monoclinic In5CuPd6 in No. 12 was studied in r2SCAN+SOC, where its mean density of states in a window of roughly ±0.4 eV centred on EF equals 0.360 states/eV per atom. Within PET-OMat-S (machine-learned potential), the (010) monoclinic ordered Cs0.4Li0.6I surface in No. 12 (film thickness 9.3 Å) is found to have a surface energy σ of 0.08 J m-2. Within r2SCAN+D3(BJ), monoclinic ordered AtBr0.5Cl2.5 in No. 8 (remark: doubtful: it relaxed to a cell whose proportions differ from the given one's by over 8%) is found to have a conduction-band effective mass of 1.15 m_e. Within HSE06, arsenic on the selenium site (As_Se) in orthorhombic VAgK2Se4 in No. 70 (1 in every 16 substituted) (remark: doubtful: a label or description may not fit the structure that was computed) is found to have a unit-cell edge length a of 13.60 Å, a b-axis length of 6.026 Å and a lattice parameter c of 13.52 Å. the (11-20) rhombohedral ordered Mg0.4Zn0.6Se0.4Te0.6 surface in No. 160 (film thickness 6.4 Å) was studied in PBEsol, where its surface energy σ equals 0.37 J m-2. The (100) surface of ZnGaSnSb3 in Imm2 (8.8 Å film) was studied in HSE06, where its mean density of states in a window of roughly ±0.2 eV centred on EF equals 0.150 states/eV per atom. A neutral vacant nickel site (VNi) (next to 2 Co, 4 Fe and 6 Ni) in monoclinic Ni4Pt3Co2Fe3 in No. 6 (pure-element reservoirs, 24-atom supercell) was studied in HSE06 (remark: doubtful: it includes the strain energy of another functional's geometry), where its E_f equals 2.24 eV. Within PBEsol, triclinic ordered Zn2.5Cd0.5BPO7 in No. 1 is found to have a theoretical band gap of 3.00 eV. Within WC, tetragonal ordered Mg0.5Zn0.5S0.75Se0.25 in No. 123 is found to have a theoretical band gap of 0.00 eV. the (111) cubic Rh6Mn2B surface in No. 225 (film thickness 4.5 Å) was studied in r2SCAN, where its surface energy σ equals 2.14 J m-2. Within r2SCAN+rVV10, a neutral vacant indium site (VIn) (next to 4 P) in monoclinic ordered In0.4Al0.6P0.4Sb0.6 in No. 8 (pure-element reservoirs, 30-atom supercell) (remark: doubtful: it includes the strain energy of another functional's geometry) is found to have an E_f of 4.13 eV. Within r2SCAN, monoclinic Pb5SnO8 in No. 10 is found to have an average distance between Pb and its 6 nearest neighbours of 2.522 Å and an average distance between Sn and its 6 nearest neighbours of 2.120 Å. Antimony on the arsenic site (SbAs) in half-Heusler IrTiAs (1 in every 16 substituted) was studied in r2SCAN, where its unit-cell edge length a equals 5.917 Å, its average nearest-neighbor distance at the 4-coordinate dopant site equals 2.626 Å and its ΔV/V (per-atom volumes) equals 0.803 %. A neutral vacant indium site (VIn) (site 5 of 5) in monoclinic ordered In0.625Al0.375As in No. 6 (pure-element reservoirs, 32-atom supercell) was studied in HSE06 (remark: doubtful: it includes the strain energy of another functional's geometry), where its E_f equals 4.22 eV. Within r2SCAN, antimony on the arsenic site (SbAs) (9-fold site) in hexagonal Rh6ScAs4 in No. 187 (1 in every 12 substituted) is found to have a mean density of states in a window of roughly ±0.4 eV centred on EF of 0.512 states/eV per atom. Within r2SCAN, the (100) tetragonal PbAu2Y2 surface in No. 136 (film thickness 4.0 Å) (remark: doubtful) is found to have an E_vac − EF of 3.92 eV. Within r2SCAN+D3(BJ), a neutral vacant sulfur site (VS) (site 3 of 3) in monoclinic Ba6S5Te in No. 12 (36 atoms per supercell) (remark: doubtful: the moment doesn't fit the electron count, so bands are partly filled on this k-mesh) is found to have a total magnetization of the cell of 0.944 μB and a highest spin magnetic moment among all atomic sites of 0.030 μB. Within SevenNet-0 (machine-learned potential), Hf5ZrFe2 in Cm is found to have a ΔHf of -0.18 eV per atom. A neutral vacant palladium site (VPd) (site 3 of 5) in tetragonal BiPd14Zr in No. 123 (32 atoms per supercell) was studied in r2SCAN, where its average displacement of first-nearest-neighbor atoms away from the defect site equals -0.025 Å and its largest displacement of a host atom equals 0.037 Å. The (10-10) surface of Ti3TaNb2Ru6 in P-3m1 (7.6 Å film) was studied in HSE06, where its E_vac − EF equals 3.64 eV. A15 IrMo3 was studied in BLYP, where its mean density of states in a window of roughly ±0.4 eV centred on EF equals 1.160 states/eV per atom. the (100) orthorhombic ordered Cd0.5Hg0.5S0.5Se0.5 surface in No. 31 (film thickness 10.6 Å) was studied in TPSS, where its electron affinity χ equals 4.49 eV. the (100) tetragonal Ir2Hf2Ca surface in No. 139 (film thickness 4.4 Å) was studied in r2SCAN+SOC (remark: doubtful), where its mean density of states in a window of roughly ±0.2 eV centred on EF equals 0.833 states/eV per atom. Within HSE06, Sb substituting for Se in Al4C2SSe in I-4 (1 in 8) is found to have a substitution energy E_sub of 3.87 eV.